First-principles data

Crystal, Space group, Theory, Result
SnGe2Se2Te, Cmc2_1, PBEsol, hole mass (harmonic mean over directions) 0.075 m_e; shear modulus (Hill average) 19.88 GPa; Young's modulus (Hill average) 49.70 GPa; Poisson's ratio (Hill average) 0.250; longitudinal speed of sound in a polycrystal 3.218 km/s
Sc5GeS5, C2/m, r2SCAN+D3(BJ)-ATM, density of states within about 0.4 eV of the Fermi level 0.214 states/eV per atom